Computed values

formula; space group; case; method; remark; result
molybdenum; Im3̄m; freestanding 1.78 nm thick membrane with (110) surface orientation, made, decomposed using atomic-sphere projections, conduction along [11̄1̄] at 300 K, film of 8 atomic planes; r²SCAN; -; "share of the ballistic conductance (layer 7 from the top) 10.1 %; share of the ballistic conductance (layer 8 from the top) 18.9 %"
titanium disilicide; Fddd; freestanding 3.09 nm thick membrane with (010) surface orientation, made, a < b < c setting, 45 atomic planes, top and bottom Si-terminated and cleaved 0.72 Å above the next Ti plane, at 300 K, [100] transport direction, site-projected in atomic spheres; r²SCAN; -; "share of the ballistic conductance (layer 1 from the top, Si) 0.9 %; share of the ballistic conductance (layer 2 from the top, Ti) 6.5 %; share of the ballistic conductance (layer 3 from the top, Si) 0.8 %; share of the ballistic conductance (layer 4 from the top, Si) 0.6 %; share of the ballistic conductance (layer 5 from the top, Ti) 5.0 %; share of the ballistic conductance (layer 6 from the top, Si) 0.5 %"
cobalt monosilicide; P2₁3; freestanding 1.86 nm thick membrane with (110) surface orientation, made, 36-atomic-layer slab, Si-terminated on both sides, each cut 0.58 Å above the next Co/Si layer, transport along [001] at 300 K, projected onto atomic spheres; r²SCAN; "magnetic here, unlike the bulk, perhaps spuriously; functionals differ widely on its moments"; "share of the ballistic conductance (layer 31 from the top, Si) 0.3 %; share of the ballistic conductance (layer 32 from the top, Co/Si) 2.8 %; share of the ballistic conductance (layer 33 from the top, Co) 2.8 %; share of the ballistic conductance (layer 34 from the top, Co) 3.1 %; share of the ballistic conductance (layer 35 from the top, Co/Si) 5.5 %; share of the ballistic conductance (layer 36 from the top, Si) 1.2 %"